zinc blende GaAs in F-43m, pair made of a substitutional Zn impurity at the Ga site and a substitutional Si impurity at the As site, charge -1, spin 1/2, about C3v symmetry, nucleus: Zn with 3 As at 2.43 Å and 1 Si at 2.55 Å, part of the defect, 2.55 Å from the atom with the most spin / DFT-HSE06 (remark: the isotropic part lacks core polarization) / smallest-magnitude principal value of the ⁶⁷Zn hyperfine tensor: -8.20 MHz / intermediate-magnitude principal value of the ⁶⁷Zn hyperfine tensor: -8.20 MHz / ⁶⁷Zn principal hyperfine coupling constant (largest in magnitude): 23.7 MHz
monoclinic InGaZnO4 in P2/m, pair made of a substitutional Mg impurity at the Zn site and a substitutional Li impurity at the Zn site, Ga and Zn ordered in rows, charge 0, spin 1/2, about C1 symmetry, nucleus: Zn with 4 O at 1.97 to 2.03 Å, 2.03 Å from the atom with the most spin / DFT-HSE06 (remark: the isotropic part lacks core polarization) / smallest-magnitude principal value of the ⁶⁷Zn hyperfine tensor: -13.0 MHz / intermediate-magnitude principal value of the ⁶⁷Zn hyperfine tensor: -13.2 MHz / ⁶⁷Zn principal hyperfine coupling constant (largest in magnitude): -15.4 MHz
alpha-Al2O3 in R-3c, Cl on O's site next to Zn on Al's site, charge +1, spin 1/2, about C1 symmetry, nucleus: Zn with 3 O at 1.84 to 1.90 Å and 1 Cl at 2.41 Å, part of the defect, 2.77 Å from the atom with the most spin / DFT-HSE06 (remark: the isotropic part lacks core polarization) / smallest-magnitude principal value of the ⁶⁷Zn hyperfine tensor: -1.77 MHz / intermediate-magnitude principal value of the ⁶⁷Zn hyperfine tensor: -3.06 MHz / ⁶⁷Zn principal hyperfine coupling constant (largest in magnitude): -3.99 MHz
wurtzite ZnO in P63mc, pair made of a vacancy on the O sublattice and a substitutional Cu impurity at the Zn site, charge 0, spin 1/2, about Cs symmetry, nucleus: Zn with 3 O at 2.01 Å, 3.03 Å from the atom with the most spin, mean of 2 alike / DFT-HSE06 (remark: this charge is never the stable one; the isotropic part lacks core polarization) / smallest-magnitude principal value of the ⁶⁷Zn hyperfine tensor: -3.15 MHz / intermediate-magnitude principal value of the ⁶⁷Zn hyperfine tensor: -3.48 MHz / ⁶⁷Zn principal hyperfine coupling constant (largest in magnitude): -3.73 MHz